With EAM (force field), we obtain for Fe2Pd9Cu [P4/mmm, tetragonal] an elastic stiffness constant C44 of 80.82 GPa, a ν_H of 0.367, a longitudinal wave speed c_L in a polycrystal of 4.873 km s⁻¹, a transverse acoustic velocity v_T in polycrystalline form of 2.235 km s⁻¹ and a Debye temperature from elastic constants of 310.7 K.
With LDA, we obtain for C5H5Br5 [P2_1/c, monoclinic] (at 2 GPa) a calculated band gap E_g of 3.30 eV.